rhombohedral SnZrO₃ in #160, +1% biaxial strain in the (0001) plane by PBE+D3(BJ)-ATM (remark: without LO-TO splitting) => top zone-centre optical mode 552 cm-1
KAu3S2 in C2/m, -1.5% biaxial strain in the (001) plane by PET-MAD-S 1.6+D3(BJ) (machine-learned potential) (remark: doubtful: it relaxed to a cell whose proportions differ from the given one's by over 8%) => V/N 23.9 Å3/atom
tetragonal PbTiO3 in P4mm by PBEsol => bulk elastic modulus 80 GPa [measured: bulk modulus = 85.7 GPa (tetragonal perovskite, X-ray diffraction)]
MnNbO4 in Cmmm by MACE-MPA-0 (machine-learned potential) (remark: not the ground state) => lowest q = 0 optical phonon frequency ν_opt (minus sign if imaginary) -46.10 cm-1
tetragonal CuSn₂ZnO₄ in #129 by rVV10 => net magnetic moment μ 0.02 μB/atom
monoclinic Cs₄MnCo₃F₁₂ in #12 by PBE+U => net magnetic moment μ 0.20 μB/atom
CSi2O6 in C222, at 2 GPa by LDA (remark: doubtful) => hole effective mass m_h* harmonically averaged over directions 2.342 m₀
trigonal ordered GaSe₀.₂₅S₀.₇₅ in #156 by rSCAN (remark: doubtful: it includes the strain energy of another functional's geometry) => heat of formation -0.76 eV per atom
HfTiZr2O8 in C222 by PBE => V/N 13.8 Å3/atom
CoNi3Ge2Si2 in Pm by PBEsol => V/N 12.3 Å3/atom
Pb3Zr2O7 in I4/mmm by PBE => electron band mass 0.41 m₀
monoclinic Co₂PtNiSi₄ in #6, -1% biaxial strain in the (001) plane by PBEsol => d_max from Co to its first coordination shell 2.824 Å, strain along the (001) plane normal 0.905 %